Simulation summary

1. BaPbTi2O6 (P4mm, #99): PBEsol volume 12.4 Å^3/atom
2. tetragonal BaTiO3 (P4mm), -1.2% uniaxial strain along [110]: rigid-ion Morse (force field) (remark: doubtful) E_strain 1.375 meV/atom, uniaxial stress σ (positive in tension) -2.889 GPa
3. L12 AuCu3 (Pm-3m, #221), at 16 GPa: r²SCAN electronic density of states near the Fermi level (within about 0.2 eV) 0.226 states/eV per atom, average v_F 9.438 10⁵ m/s
4. VOBr, two-dimensional (2D) nanosheet, both in-plane lattice constants changed by +1.5%: BLYP net magnetic moment μ 0.67 Bohr magnetons per atom
5. MnOsPtGa (R3m, #160), under uniaxial strain of +3% in the [0001] direction: PBE mean transverse strain ε_trans -0.770 %
6. CoNi3Al4 (P4/mmm, #123), under biaxial strain of -0.75% in the (001) plane: PET-OMat-S (machine-learned potential) E_strain 0.571 meV/atom, average in-plane stress (σ_xx + σ_yy)/2 (tensile > 0) -1.001 GPa
7. AuBiS2 (P3m1, #156), at the lattice parameters of AuBiSe2: RPBE calculated energy band gap 0.00 eV
8. CuIn4 (I4/mmm, #139): PET-OMat-S (machine-learned potential) (remark: doubtful: it relaxed to a cell whose proportions differ from the given one's by over 8%) volume 23.5 Å^3/atom
9. paraelectric LiTaO3, at 16 GPa: r²SCAN calculated energy band gap 3.95 eV; vs lab value: LiTaO3 (R3c) at ambient pressure: band gap 4.7 eV
10. Ta3NbC4 (I4/mmm), -2.25% uniaxial strain along [100], other dimensions held: PET-MAD-S 1.6 (machine-learned potential) E_strain 11.88 meV/atom, uniaxial stress σ (positive in tension) -15.79 GPa
11. ordered CdS0.5Se0.5 (Cm, #8), Cm ordering, 56% unlike pairs: PBEsol (remark: doubtful: it includes the strain energy of another functional's geometry) enthalpy of formation -0.58 eV/atom
12. Eu3InO (Pm-3m, #221): PBE enthalpy of formation -1.39 eV/atom